First-principles data

With r2SCAN+U shifted to the HSE06 gap, we obtain for YCrTiO5 (Pbam) a RI at 589 nm (along a) of 2.15, a refractive index along the b axis at 589 nm of 2.18 and an index of refraction for c-polarized light (589 nm) of 2.17.